According to r2SCAN+D3, monoclinic MgSiO2(OH)2 (Pm) has a formation enthalpy of -2.2 eV/atom.
According to derived from G0W0@HSE06, orthorhombic LiCaAs (Pnma) (start: HSE06) has a band gap increase from HSE06 to G0W0 of 0.60 eV.
According to r²SCAN, triclinic Li8O(AsO4)2 (P-1) has a calculated band-gap energy of 4.1 eV.
At the r2SCAN+rVV10 level, RbMnO2 (C2/m) shows a formation enthalpy of -1.9 eV/atom.
At the r²SCAN level, TlBiO2 (P31) shows a net magnetization of 0.0 μB/atom.
According to r²SCAN, tetragonal ordered TlIn0.5Ga0.5Te2 (I-42m) has a formation enthalpy of -0.5 eV/atom.
According to r²SCAN, tetragonal K2TeBr2F4 (I4/mmm) has a V/N of 25 Å³/atom.
According to r2SCAN+rVV10, triclinic CsV3Te3 (P-1) has a formation enthalpy of -0.7 eV/atom.
According to r²SCAN, rhombohedral Li3PtTl (R3m) has a net magnetization of 0.0 μB/atom.
According to r²SCAN, orthorhombic NaLi2AsO4 (Pmn21) has a theoretical density of 3.21 g/cc, a formation energy ΔEcp relative to the most competing phases of -9 meV atom⁻¹ and a cohesion energy of 4.33 eV/atom.
According to r2SCAN+U, hexagonal MnO2 (P63/m) has a net magnetization of 0.0 μB/atom.
At the r2SCAN+rVV10 level, NbO2I (Ama2) shows a theoretical density of 5.41 g/cc, a formation energy ΔEcp relative to the most competing phases of -20 meV atom⁻¹ and a cohesion energy of 5.71 eV/atom.
At the r²SCAN level, triclinic RaMn2ReO6 (P1) shows a calculated direct band gap of 1.06 eV.
According to GGA-PBE, orthorhombic LiTi2N3 (Cmcm) has a theoretical density of 3.55 g/cc, a formation energy ΔEcp relative to the most competing phases of -59 meV atom⁻¹, a cohesion energy of 6.02 eV/atom and a density of states at the Fermi energy of 0.01 per eV per atom.
According to r²SCAN, tetragonal MnNi2Be2 (P4mm) (remark: the magnetic order is undecided) has a net magnetization of 0.1 μB/atom.
According to HSE, CuMnSeI (I212121) has a largest atomic magnetic moment of 4.37 μB, a Js of 0.00 T and an energetic preference for ferromagnetism over the lowest-lying alternative ordering of -41 meV per magnetic atom.